Simulation summary

Compound; Symmetry; Case; Method; Remark; Result
CoCp(CO)2 adsorbed on hydroxylated wurtzite ZnO(10-10), with 3.0 terminal OH, 3.0 bridging OH and 3.0 H2O per nm²; -; molecularly adsorbed at 0.75 per nm²; rev-vdW-DF2//r²SCAN+rVV10; not checked against measurements; adsorption energy (negative if bound) -0.52 eV
β-Si3N4(0001) surface with 6.0 NH2 and 6.0 NH groups per nm²; -; etch step (*N)2(*NH)SiF + HF(g) + iPrOH(g) → (*N)2SiF2···*NH2 + CH3(CH(CH3)(OH))(g) (HF adding across the Si-N back bond (to *NH), with iPrOH as the proton's relay), periodic surface cell, 1.50 nm² in area; HSE06-D3(BJ)//r²SCAN+rVV10; r2SCAN+rVV10 missed its lab check on barriers; "intrinsic barrier from the adsorbed state 1.38 eV; TS energy relative to separated reactants 0.04 eV; energy barrier of the back reaction from the adsorbed products 0.52 eV; overall activation energy with desorption included, taken as the largest climb from any state to a later one 1.56 eV"
3C-carborundum; F-43m, cubic; Ag replacing Si, 3C polytype, charge -2, spin 1/2, about C3v symmetry, nucleus: C with 3 Si at 1.80 to 1.81 Å and 1 Ag at 2.15 Å, 3.51 Å from the atom with the most spin, mean of 3 alike; r²SCAN on HSE06 geometries; in a test radical the isotropic part was over 25% off the all-electron value; "¹³C isotropic hyperfine parameter a_iso 7.04 MHz; b(¹³C) (where A∥ = a + 2b) 5.48 MHz"
adsorbed Cl atom on the Al-terminated Al3Ta(110) surface precovered with 2.9 I atoms/nm²; -; slab area 1.4 × 10⁻¹⁴ cm² per cell; RPBE//rev-vdW-DF2; the same calculation in rev-vdW-DF2 missed its lab check on clean surfaces; "adsorption energy E_ads (negative = bound) -3.27 eV; E_ads − E_ads(clean surface), positive if weaker 0.27 eV"